formula; system; method; remark; result
Cl at the coincidence interface of Ru(0001) with Ti(0001); most stable site, one solute atom per 1.01 nm², matched at 16:13 surface cells, rotated by 13.9°, Ti strained by 2.2% and 2.2%; r2SCAN meta-GGA; "an idealized interface, with no sites tried inside the Ti; a lower structure may exist; a lower, rearranged form isn't counted"; "shortest Cl-Ti distance from the solute 2.33 Å; shortest Cl-Ru distance from the solute 2.37 Å; Hirshfeld magnetic moment of the Cl solute 0.00 μB; Voronoi volume of the Cl solute 14.7 Å³"
lone Ti atom adsorbed on Au(111) with both in-plane lattice constants expanded by 1.5%; -; GGA-PBEsol; not checked against measurements; "hopping diffusion barrier in the easiest direction 0.108 eV; barrier for exchange with a surface atom 0.295 eV"